transition-state theory on HSE06-D3(BJ)//r2SCAN+rVV10 predicts that the reaction N-[C6H12BO2]* + MoO2Cl2 → N-MoOCl2(O[C6H12BO2])* at a full inhibitor layer of pinacolborane (bound by HBpin + H* → BC6H12O2* + H2; 1.7 per nm²) on a-Si3N4 with an areal density of 4.3 per nm² for NH2 and 4.3 per nm² for NH (1.16 nm² cell, gas at 10 Pa) (remark: not checked against measurements; its edge-sharing tetrahedra may be unusually reactive; one patch of a glass that a learned potential made; the slab has a lower form; with estimated vibrations) has a log k (base 10, k in s⁻¹) for the surface reaction from the adsorbed state at 400 °C of 0.2.
transition-state theory on optB88-vdW//r2SCAN+rVV10 gives the reaction Hf(OiPr)4 → Hf(OiPr)3* + OiPr* (Hf(OiPr)4 = tetraisopropoxohafnium) on amorphous WO3 with 4.1 OH/nm² (model of the native oxide on W) (1.46 nm² cell, gas at 10 Pa) (remark: r2SCAN+rVV10 missed its lab check on sticking probabilities; one patch of a glass that a learned potential made; with estimated vibrations) a log k (base 10, k in s⁻¹) for the surface reaction from the adsorbed state at 250 °C of 5.0.
transition-state theory on rev-vdW-DF2//r2SCAN+rVV10 gives the reaction EtOH → OEt* + H* (by O-H scission; EtOH = ethanol) on amorphous Al2O3 with 7.2 OH per nm² (1.11 nm² cell, gas at 10 Pa) (remark: this method missed its lab check on sticking probabilities; one patch of a glass that a learned potential made; the slab has a lower form; with estimated vibrations) a log k (base 10, k in s⁻¹) for the surface reaction from the adsorbed state at 250 °C of 8.8.
transition-state theory on optB88-vdW//r2SCAN+rVV10 predicts that the reaction Ru(EtCp)2 → Ru(EtCp)* + EtCp* (Ru(EtCp)2 = bis(ethylcyclopentadienyl)ruthenium) at a full inhibitor layer of aniline (bound by aniline → C6H6N* + ½ H2; 2.0 per nm²) on clean Co(0001) (1.47 nm² cell, gas at 10 Pa) (remark: not checked against measurements; from a constrained structure, not a true saddle; the inhibitors move aside, over an unknown barrier; with estimated vibrations) has a log k (base 10, k in s⁻¹) for the surface reaction from the adsorbed state at 250 °C of -4.1.
transition-state theory on optB88-vdW//r2SCAN+rVV10 predicts that the reaction HfCl4 → HfCl3* + Cl* at a full inhibitor layer of ethanol (bound by EtOH → C2H5O* + ½ H2; 5.7 per nm²) on bare Ru(0001) (1.57 nm² cell, gas at 10 Pa) (remark: not checked against measurements; a higher saddle may lie on the way; from a constrained structure, not a true saddle; the inhibitors move aside, over an unknown barrier; the top may be a constrained point on the way into the layer; with estimated vibrations) has a log k (base 10, k in s⁻¹) for the surface reaction from the adsorbed state at 250 °C of 8.1.
transition-state theory on rev-vdW-DF2//r2SCAN+rVV10 gives the reaction O-[C3H9Si]* + HfCp2Cl2 → O-Hf(C5H5)2Cl* + [C3H9Si]Cl (HfCp2Cl2 = dichlorobis(cyclopentadienyl)hafnium) at a full inhibitor layer of (dimethylamino)trimethylsilane (bound by SiMe3(NMe2) + H* → SiC3H9* + C2H7N; 2.5 per nm²) on amorphous HfO2 with 6.7 OH per nm² (1.19 nm² cell, gas at 10 Pa) (remark: not checked against measurements; a higher saddle may lie on the way; an unconfirmed saddle; one patch of a glass that a learned potential made; with estimated vibrations) a log k (base 10, k in s⁻¹) for the surface reaction from the adsorbed state at 250 °C of -19.6.
transition-state theory on HSE06-D3(BJ)//r2SCAN+rVV10 gives the reaction BuSH → SBu* + H* (by S-H scission, opening one of the surface's Si-O bonds; BuSH = butanethiol) on (101)-oriented α-cristobalite SiO2 with surface Si–H species at an areal density of 4.9 nm⁻² (1.63 nm² cell, gas at 10 Pa) (remark: r2SCAN+rVV10 missed its lab check on sticking probabilities; with estimated vibrations) a log k (base 10, k in s⁻¹) for the surface reaction from the adsorbed state at 250 °C of -5.2.
transition-state theory on rev-vdW-DF2//r2SCAN+rVV10 gives the reaction AlMe2(OiPr) → AlMe(OiPr)* + Me* (AlMe2(OiPr) = isopropoxodimethylaluminium) at a full inhibitor layer of acetylacetone (enol) (bound by Hacac → C5H7O2* + ½ H2; 2.7 per nm²) on clean Cu(111) (1.48 nm² cell, gas at 10 Pa) (remark: not checked against measurements; from a constrained structure, not a true saddle; the inhibitors move aside, over an unknown barrier; the top may be a constrained point on the way into the layer; with estimated vibrations) a log k (base 10, k in s⁻¹) for the surface reaction from the adsorbed state at 250 °C of 0.7.
transition-state theory on rev-vdW-DF2//r2SCAN+rVV10 gives the reaction Ta(NtBu)(NMe2)3 → Ta(NtBu)(NMe2)2* + NMe2* (Ta(NtBu)(NMe2)3 = (tert-butylimido)tris(dimethylamido)tantalum) at a full inhibitor layer of butanethiol (bound by BuSH → C4H9* + S* + ½ H2; 2.7 per nm²) on clean W(110) (1.48 nm² cell, gas at 10 Pa) (remark: not checked against measurements; the inhibitors move aside, over an unknown barrier; with estimated vibrations) a log k (base 10, k in s⁻¹) for the surface reaction from the adsorbed state at 250 °C of -1.3.
transition-state theory on rev-vdW-DF2//r2SCAN+rVV10 gives the reaction IiPr → C9H15N2* + H* (by C-H scission, with the H going to the surface's N; IiPr = 1,3-diisopropylimidazol-2-ylidene) on clean (100) surface of TiN (1.16 nm² cell, gas at 10 Pa) (remark: this method missed its lab check on sticking probabilities; crowded by its periodic images; with estimated vibrations) a log k (base 10, k in s⁻¹) for the surface reaction from the adsorbed state at 250 °C of 3.0.
transition-state theory on optB88-vdW//r2SCAN+rVV10 predicts that the reaction O-H* + Ru(EtCp)(NC4H4) → O-Ru(NC4H4)* + EtCpH (Ru(EtCp)(NC4H4) = (ethylcyclopentadienyl)(pyrrolyl)ruthenium) on non-crystalline TiO2 with 4.1 surface OH groups per square nanometer (1.46 nm² cell, gas at 10 Pa) (remark: r2SCAN+rVV10 missed its lab check on sticking probabilities; one patch of a glass that a learned potential made; the saddle may be that of another motion; with estimated vibrations) has a log k (base 10, k in s⁻¹) for the surface reaction from the adsorbed state at 250 °C of -4.9.
transition-state theory on rev-vdW-DF2//r2SCAN+rVV10 predicts that the reaction RuO4 → RuO3* + O* on model native oxide of Cu: Cu2O(100), bridging OH coverage 5.6 per nm² (1.43 nm² cell, gas at 10 Pa) (remark: this method missed its lab check on sticking probabilities; a lower path may exist; a spin crossing wasn't calculated; a structure isn't fully relaxed; an electron probably moves on adsorption; its electronic state is in doubt; with estimated vibrations) has a log k (base 10, k in s⁻¹) for the surface reaction from the adsorbed state at 250 °C of 2.1.
transition-state theory on optB88-vdW//r2SCAN+rVV10 predicts that the reaction [O]* + Mo(CO)6 → [O]Mo(CO)5* + CO at a full inhibitor layer of butanoic acid (bound by nPrCOOH → C4H7O* + O* + ½ H2; 3.9 per nm²), less one molecule per cell, on clean Mo(110) (1.54 nm² cell, gas at 10 Pa) (remark: not checked against measurements; from a constrained structure, not a true saddle; with estimated vibrations) has a log k (base 10, k in s⁻¹) for the surface reaction from the adsorbed state at 250 °C of 3.8.
transition-state theory on ωB97M-V//r2SCAN+rVV10 gives the reaction O-H* + Ru(tmm)(CO)3 → O-Ru(CO)3(tmm·H)* (Ru(tmm)(CO)3 = tricarbonyl(trimethylenemethane)ruthenium) at a full inhibitor layer of aniline (bound by aniline + OH* → C6H6N* + H2O; 2.3 per nm²), less one molecule per cell, on hydroxylated monoclinic ZrO2(-111), with 4.5 bridging OH per nm² (1.33 nm² cell, gas at 10 Pa) (remark: not checked against measurements; other bonds change too; with estimated vibrations) a log k (base 10, k in s⁻¹) for the surface reaction from the adsorbed state at 250 °C of -0.7.
transition-state theory on HSE06-D3(BJ)//r2SCAN+rVV10 gives the reaction C3H9Si* + H2O → C3H10OSi + H* at a full inhibitor layer of (dimethylamino)trimethylsilane (bound by SiMe3(NMe2) + H* → SiC3H9* + C2H7N; 2.7 per nm²) on amorphous MoO3, OH coverage 4.1 nm⁻² (native MoOx model) (1.46 nm² cell, gas at 10 Pa) (remark: r2SCAN+rVV10 missed its lab check on layers' densities and losses; an approximate top, which may be no true saddle; one patch of a glass that a learned potential made; with estimated vibrations) a log k (base 10, k in s⁻¹) for the surface reaction from the adsorbed state at 250 °C of -1.0.
transition-state theory on ωB97M-V//r2SCAN+rVV10 gives the reaction [C2H5O]* + Ru(tmm)(CO)3 → [C2H5O]Ru(tmm)(CO)2* + CO (Ru(tmm)(CO)3 = tricarbonyl(trimethylenemethane)ruthenium) at a full inhibitor layer of ethanol (bound by EtOH + OH* → C2H5O* + H2O; 4.7 per nm²), less one molecule per cell, on non-crystalline Ta2O5 with 4.7 surface OH groups per square nanometer (1.27 nm² cell, gas at 10 Pa) (remark: not checked against measurements; an unconfirmed saddle; one patch of a glass that a learned potential made; the slab has a lower form; with estimated vibrations) a log k (base 10, k in s⁻¹) for the surface reaction from the adsorbed state at 250 °C of -3.5.
transition-state theory on rev-vdW-DF2//r2SCAN+rVV10 predicts that the reaction N-H* + Hf(MeCp)2Me2 → N-Hf(MeCp)Me2* + MeCpH (Hf(MeCp)2Me2 = dimethylbis(methylcyclopentadienyl)hafnium) on AlN(0001) surface terminated by NH2 on three quarters of the top Al and by NH3 on the remaining quarter (1.00 nm² cell, gas at 10 Pa) (remark: this method missed its lab check on sticking probabilities; a higher saddle may lie on the way; a lower path may exist; crowded by its periodic images; the polar slab has an unscreened field; with estimated vibrations) has a log k (base 10, k in s⁻¹) for the surface reaction from the adsorbed state at 250 °C of -13.1.
transition-state theory on rev-vdW-DF2//r2SCAN+rVV10 gives the reaction Si-H* + Si3H8 → Si-SiH(SiH3)2* + H2 on H/Si(100)-(2×1) at one H per dimer atom (1.18 nm² cell, gas at 10 Pa) (remark: this method missed its lab check on sticking probabilities; with estimated vibrations) a log k (base 10, k in s⁻¹) for the surface reaction from the adsorbed state at 250 °C of -7.5.